Formula	Symmetry	System	Functional	Remark	Result	experiment
rutile TiO2	P42/mnm	-	DFT-PBE	-	hole conductivity effective mass (directional harmonic mean) 3.256 m_e; shear modulus (VRH average) 109.1 GPa; Hill-averaged Young's modulus 278.4 GPa; single-crystal elastic constant C11 258.0 GPa; single-crystal elastic constant C12 169.0 GPa	shear modulus 110 GPa (rutile, 298 K), Young's modulus 283 GPa (rutile, ceramic), C11 266 GPa (rutile, single crystal), C12 176 GPa (rutile, single crystal, 293 K); TiO2 (anatase, I41/amd): hole mass 0.8 m_e (298 K)
CaCd2	I4/mmm	-	DFT-PBE	without LO-TO splitting	highest Γ-point phonon frequency 151 cm^-1	-
ZnAl6SiN8	Pm	-	DFT-PBE	-	a-axis length 5.024 Å; unit-cell parameter b 6.296 Å; length of lattice vector c 5.386 Å; mass per unit volume 3.582 g/cm3; average nearest-neighbor distance ⟨d_NN⟩ 1.846 Å; conventional unit-cell parameter β 90.07 degrees	-
Ga7P4Sb3	Cm	-	PET-MAD-S 1.6 (machine-learned potential)	-	bulk modulus 63 GPa	-
InBa2NbO6	P4/mmm	at p = 3 GPa	PBE0	-	computed bandgap 1.97 eV	-
In3GaSe3S	P3m1	-	PBE+D3(BJ)	-	single-crystal elastic constant C13 12.35 GPa; single-crystal elastic constant C33 36.94 GPa; single-crystal elastic constant C44 10.34 GPa; Poisson's ratio (Hill) 0.264	-
HfSe2	-	sheet	DFT-PBE	-	electron affinity χ 4.94 eV	-
cinnabar HgTe	P3121	-	DFT-PBEsol	-	computed bandgap 0.29 eV	HgTe (phase not stated): band gap 0.0 eV (zero-gap material)